Ca2ZnSi3 in Fmmm, (001) surface, ending in half a plane of Ca over ZnSi / r2SCAN / outward shift δz of outer Ca atoms with respect to mid-slab: -0.11 angstrom
beta-GeSe₂, (012) slab, Se (out of GeSe) termination above Ge, 2 Se (out of GeSe₃), 2 Se, Se, 2 Ge, GeSe (out of GeSe₃), Se, GeSe₂, Ge (out of GeSe) and Se / r2SCAN+rVV10 / outward shift δz of outer Se atoms with respect to mid-slab: 0.03 angstrom
monoclinic Ba₄InIr₃O₁₂ in C2/m, monoclinic, (001) slab, a half-occupied layer of In termination above O / r2SCAN / outward shift δz of outer In atoms with respect to mid-slab: 0.20 angstrom
monoclinic C₁₄H₁₆CdN₂O₆S in C2/c, monoclinic, (001) slab, H termination above 2 O / r2SCAN+rVV10 / outward shift δz of outer H atoms with respect to mid-slab: -0.01 angstrom
covellite CuS, (10-11) slab, CuS termination above Cu / r2SCAN / outward shift δz of outer Cu atoms with respect to mid-slab: -1.25 angstrom / outward shift δz of outer S atoms with respect to mid-slab: -0.45 angstrom
tetragonal Hg₂Sr₃ in P4/mbm, tetragonal, (110) slab, a half-occupied layer of Sr termination above Sr / r2SCAN / outward shift δz of outer Sr atoms with respect to mid-slab: -0.03 angstrom
Mg(ClO4)2 in P21/c, (010) surface, ending in O over Cl and O / r2SCAN / outward shift δz of outer O atoms with respect to mid-slab: 0.28 angstrom
tetragonal GaIr₂LaP in P4/nmm, tetragonal, (100) slab, GaIr2LaP termination above GaIr2LaP / r2SCAN / outward shift δz of outer La atoms with respect to mid-slab: 0.00 angstrom / outward shift δz of outer Ga atoms with respect to mid-slab: 0.18 angstrom / outward shift δz of outer P atoms with respect to mid-slab: 0.04 angstrom
orthorhombic InScTe₃ in Cmc2₁, orthorhombic, (010) slab, Te termination above Te and In / r2SCAN+rVV10 / outward shift δz of outer Te atoms with respect to mid-slab: -0.02 angstrom
cubic CdLuNi₄ in F-43m, cubic, (110) slab, a half-occupied layer of Ni termination above LuNi₂Cd / r2SCAN / outward shift δz of outer Ni atoms with respect to mid-slab: -0.22 angstrom
Mo3P in I-42m, (100) surface, ending in Mo over P (out of Mo2P), 2 Mo (out of Mo2P) and 2 Mo / r2SCAN / outward shift δz of outer Mo atoms with respect to mid-slab: -0.25 angstrom
tetragonal AgCuGa₄ in P4/mmm, tetragonal, (100) slab, a half-occupied layer of CuGa₂ termination above AgGa₂ / r2SCAN / outward shift δz of outer Cu atoms with respect to mid-slab: -0.19 angstrom / outward shift δz of outer Ga atoms with respect to mid-slab: -0.19 angstrom